triclinic H2InCl5 (P1) by r²SCAN+D3(BJ)+SOC => formation energy from the elements -0.94 eV atom⁻¹
tetragonal Nb2Co (I4/mcm) by HSE12 => mean atomic volume 15.1 Å³ per atom
trigonal Ti3S5Te (P31m) by r²SCAN+rVV10 => volumetric mass density 3.783 g/cm3, average nearest-neighbour interatomic distance 2.442 Å, lattice constant a 6.000 Å, lattice parameter c 6.075 Å, ⟨d_NN⟩ (Ti site, 6-fold coordination) 2.478 Å
rhombohedral MgZn6S7 (R3m) by r²SCANh => calculated E_g 3.42 eV
RuSi2Al6 (P-62m), on the lattice of RuGa2Al6 by r²SCAN+SOC (remark: doubtful) => DOS within ~0.2 eV of E_F 0.367 states/eV per atom
Au2Si (Cmc21) by DFT-PBEsol => mean atomic volume 17.9 Å³ per atom
trigonal Ge11C5 (P3m1) by HISS => calculated E_g 0.00 eV
orthorhombic GaAl2P3 (Immm) by DFT-HSE06 => calculated E_g 0.00 eV